We ran DD-RSH-CAM on CsRb2KH4 [P4/mmm] (-4.5% (001) biaxial strain, out-of-plane dimension fixed) and found that its calculated bandgap is 4.78 eV.
When TaRuRhCu [Pmmm] is calculated with AM05, the E_form is -0.28 eV per atom.
When TaNiCo3Cu [R3m] is calculated with GGA-PBEsol, the cell volume per atom is 11.6 Å³ per atom.
When In3GaSbAs3 [Amm2] is calculated with SG4, the cell volume per atom is 28.2 Å³ per atom.
We ran GGA-PBEsol on Mn5Si [Cmmm] (P = 4 GPa) and found that its cell volume per atom is 10.4 Å³ per atom.
We ran SCAN on LaPtCu4 [P-6m2] (using the SrPtCu4 cell parameters) and found that its calculated bandgap is 0.00 eV.
We ran rVV10 on Ti3InN [Pm-3m] (+2% (001) biaxial strain) and found that its cell volume per atom is 15.1 Å³ per atom.
When AcRhH6 [R-3m] (-2% (0001) biaxial strain) is calculated with PBEsol+SOC, the calculated minimum vertical band gap is 1.964 eV.
We ran HISS on Nb2Mn [I4/mcm] (remark: without LO-TO splitting) and found that its highest Γ-point phonon frequency is 329 cm-1.
We ran PBE0+SOC on Cs2CaH2F2 [I4/mmm] (P = 1 GPa) and found that its cell volume per atom is 22.0 Å³ per atom.
When Ca2SnO4 [Pbam] (at 12 GPa) is calculated with r²SCAN, the lowest optical-branch frequency at the BZ center (negative for an imaginary mode) is 113.8 cm-1, the mean electronic dielectric constant ε_∞ is 3.662 and the n_avg (long-wavelength limit, mean over directions) is 1.913.
When TaIrCoNi [I-4m2] is calculated with r²SCAN+rVV10, the density of states within about 0.2 eV of the Fermi energy is 0.681 states/eV per atom, the mean Fermi velocity ⟨v_F⟩ is 3.073 10⁵ m/s, the degree of spin polarisation around E_F is -37.13 % and the maximum atom-resolved spin moment is 1.610 μ_B.
We ran SCAN+rVV10 on Pt2CuIn [Pmmm] and found that its cell volume per atom is 15.0 Å³ per atom.
When Y2NO [R-3m] (on the lattice of Sc2NO) is calculated with LDA, the density of states within about 0.2 eV of the Fermi energy is 0.180 states/eV per atom and the mean Fermi velocity ⟨v_F⟩ is 10.19 10⁵ m/s.
When Ge5S2SeTe2 [C2/m] is calculated with r²SCAN, the calculated bandgap is 0.23 eV.
When SnBi4S7 [P-3m1] is calculated with LDA, the cell volume per atom is 24.2 Å³ per atom.
When Sr2AlAu [Amm2] is calculated with GGA-PBEsol (remark: without LO-TO splitting), the highest Γ-point phonon frequency is 271 cm-1.
We ran BEEF-vdW on WMnFeAl [F-43m] (+2% (001) biaxial strain, out-of-plane dimension fixed) and found that its density of states within about 0.2 eV of the Fermi energy is 0.223 states/eV per atom, its mean Fermi velocity ⟨v_F⟩ is 2.048 10⁵ m/s, its strain energy is 16.91 meV atom⁻¹ and its mean in-plane stress (negative in compression) is 10.43 GPa.
When CrAl [Pm-3m] is calculated with AM05 (remark: not the ground state), the cell volume per atom is 13.5 Å³ per atom.
When Mg5SeTe4 [I-4m2] (-1% biaxial strain in the (001) plane) is calculated with HSE, the calculated minimum vertical band gap is 3.063 eV.
We ran GAM on Ti2V2Au [I4/mmm] and found that its E_form is -0.08 eV per atom.
We ran PET-OMat-S (machine-learned potential) on Zr4Pd4Li3Ag [Imm2] and found that its isotropic shear modulus μ (Hill approximation) is 30.98 GPa, its modulus of elasticity (Hill average) is 83.24 GPa, its maximum zone-centre vibrational frequency of the computational cell is 450.9 cm-1, its Poisson's ratio from the Hill-averaged bulk and shear moduli is 0.343, its polycrystalline P-wave velocity is 4.238 km s⁻¹ and its S-wave velocity of the polycrystalline material is 2.070 km s⁻¹.
When Pb3CdSeTe3 [Amm2] is calculated with HISS (remark: without LO-TO splitting), the highest Γ-point phonon frequency is 142 cm-1.
We ran LDA on CuF3 [C2/m] and found that its maximum atom-resolved spin moment is 1.081 μ_B.
We ran HSE on LaTiPt2Al [I-4m2] and found that its density of states within about 0.2 eV of the Fermi energy is 0.780 states/eV per atom.
We ran HSEsol on CrCu8 [I4/mmm] and found that its calculated bandgap is 0.00 eV.
When Ca3Fe2O5 [Immm] is calculated with LDA+SOC, the density of states within about 0.2 eV of the Fermi energy is 0.476 states/eV per atom, the maximum atom-resolved spin moment is 2.491 μ_B and the maximum absolute local orbital moment is 0.088 μ_B.
We ran GGA-PBEsol on SrMg2InZn [I4mm] and found that its lowest optical-branch frequency at the BZ center (negative for an imaginary mode) is 83.90 cm-1.
We ran GGA-PBEsol on Sr2CuInO3S [P4/nmm] (remark: doubtful) and found that its mean electronic dielectric constant ε_∞ is 5.729 and its n_avg (long-wavelength limit, mean over directions) is 2.394.
When TaTiNbAu [P4mm] (using the HfTiNbAu cell parameters) is calculated with r²SCAN+SOC, the density of states within about 0.2 eV of the Fermi energy is 0.922 states/eV per atom.
When In2Al2PAs3 [Cm] (using the Ga2Al2PAs3 cell parameters) is calculated with HSE, the calculated bandgap is 1.59 eV.
We ran PET-OMat-S (machine-learned potential) on CdMg2S2Se [Imm2] and found that its lowest optical-branch frequency at the BZ center (negative for an imaginary mode) is 64.64 cm-1.